| Formula | Case | Method | Remark | Result |
|---|---|---|---|---|
| Zn_3 on clean TaC(100) | lowest form found, unreacted with the surface | r2SCAN+rVV10 | this method missed its lab check | energy gain per atom on clustering of isolated adatoms (positive if clustering is favourable) 0.49 eV; energy to remove one atom from the cluster as an isolated adatom 0.81 eV; energy per metal atom referenced to the bulk phase of the metal 0.50 eV; mean adsorption energy per atom relative to free atoms (positive = exothermic) 1.19 eV |
| BF3 adsorbed on bare hexagonal La2O3(0001) | coverage 0.83 per nm², intact | r2SCAN+rVV10 | - | distortion energy of the surface on adsorption 0.37 eV; adsorbate contribution to the deformation energy 2.12 eV; ΔE_int of the deformed adsorbate and slab -5.12 eV; nonlocal correlation contribution to the adsorption energy (dispersion) -0.23 eV; ZPE change on adsorption 0.02 eV; highest harmonic wavenumber of the adsorbate 1061 cm-1 |